Computed values

1. Sc₂GeTe [#166], Sb_Te center, substitution level 1/7: HSE06 density of states N(E) averaged over approximately E_F ± 0.4 eV 0.170 states/eV per atom
2. TaOCl₂Br [#12], Te_Cl center (2-fold site), substitution level 1/12: r2SCAN+D3(BJ) net spin magnetization integrated over the cell 1 μ_B, highest spin magnetic moment among all atomic sites 0.611 μ_B
3. (100) AgSbS surface [#62], 18.5 Å thick film: r2SCAN electron affinity χ 4.38 eV
4. Fe₄MnSc [#216], Os_Fe center, substitution level 1/16: r2SCAN+rVV10 energy of substitution -0.53 eV
5. Ni₃YSi₃ [#139], neutral V_Si center (4-fold site), 28-atom supercell: r2SCAN mean radial displacement of the defect's first coordination shell (positive outward) -0.111 angstrom, largest displacement of a host atom 0.111 angstrom
6. Rb2UO4 [I4/mmm], neutral Rb vacancy, 35-atom cell, from the pure elements: PBEsol E_f 3.77 eV
7. PbBaCl₄ [#123]: v2-sregTM directionally averaged hole effective mass (harmonic mean) 1.533 m₀
8. RbBeF3 [P212121], neutral H interstitial, 40-atom cell, from the pure elements: SevenNet-l3i5 (machine-learned potential) E_f 2.45 eV